PW91 gives monoclinic Li2PdO2 (#5) (remark: doubtful: it includes the strain energy of another functional's geometry) an energy relative to the Immm ordering of 96.32 meV/atom.
r²SCAN gives TaW2 (P-3m1) a computed bandgap of 0.0 eV.